DFT results

| Formula | Space group | Case | Method | Remark | Static dielectric constant |
|---|---|---|---|---|---|
| SnTiO4 | I41md | - | GGA-PBEsol | doubtful: two programs disagree under PBEsol | 101.2 |
| AgMgI3 | R-3 | - | GGA-PBEsol | - | 7.3 |
| Ag2KCsO4 | C2 | -3% biaxial strain in the (001) plane | r2SCAN+D3(BJ) | - | 6.6 |
| NbAlBa2O6 | Fm-3m | +3% uniaxial strain along [111] | GGA-PBEsol | - | 30.4 |